At the r2SCAN+rVV10 level, the B_Al–Sc_Al defect pair at the (21-30) 180° domain wall in wurtzite AlN (an IDB* with a kink every 2½ cells, whose step moves those kinks, charge 0, defect at (0.333, 0.667, 0) and (-0.333, 0.333, -0.5) of the non-polar parent's cell, one defect per 82 Å² of wall) shows a shortest Sc bond length in the preferred domain of 2.03 Å and a net atomic charge of Sc from Bader analysis, preferred domain of 1.89 e. At the r2SCAN+rVV10 level, Ga adatom on a free-standing 1T-HfSe<sub>2</sub> monolayer containing a single top-layer Se vacancy (where it lands from above, in a periodic sheet of 47 atoms) (remark: the spin state depends on the k-mesh) shows an E<sub>HOMO</sub> − E<sub>vac</sub> (atom side) of -4.93 eV and an E<sub>LUMO</sub> − E<sub>vac</sub> (atom side) of -4.81 eV. At the rev-vdW-DF2//r2SCAN+rVV10 level, the reaction Al* + 3 F* + 2 Hacac(g) → Al vacancy + AlF(acac)2(g) + 2 HF(g) at a top Al atom (originally bonded to 5 F) on α-AlF3(11-20) (1.39 nm² cell) (remark: r2SCAN+rVV10 missed its lab check on which materials etch) shows a ΔE<sub>overall</sub> per atom removed of 2.66 eV. According to rev-vdW-DF2, Ge in place of one Ti atom 1.3 Å below the Al-terminated Al3Ti(110) surface (Ge relaxes off the site) (remark: this method missed its lab check on pure metals) has a substitutional formation energy E<sub>form</sub> (Ge supplied by solid germanium, Ti removed to solid titanium) of 1.89 eV and a seg. energy (ref. like site at depth 4.0 Å, negative favors this site) of -0.04 eV.